DFT results

Within TASK, interstitial-type O defect near the boundary of non-crystalline HfO2 on non-crystalline In3GaZn2O8 (5.9 Å into the amorphous HfO2 from interface 1, bonded to 2 Hf + 1 O at charge +2, bonded to 3 Hf at charge -2) (remark: one site in one model; a metastable level in HSE06; the glass itself may hold the carrier; includes a wider rearrangement of the stack; the defect moves or rebonds away from this site; not converged with the cell's size; the same calculation in HSE06 missed its lab check) is found to have a transition level above valence band of amorphous In3GaZn2O8 (+2/+1) of 1.13 eV. Within TASK, an O vacancy near the interface of amorphous Al2O3 on amorphous In3GaZn2O8 (5.4 Å into the amorphous In3GaZn2O8 from interface 1, at a site bonded to 3 In + 1 Zn) (remark: one site in one model; a metastable level in HSE06; the glass itself may hold the carrier; not converged with the cell's size; a charge may be bound only by the small cell; the same calculation in HSE06 missed its lab check) is found to have a transition level above valence band of amorphous In3GaZn2O8 (+1/0) of 1.61 eV.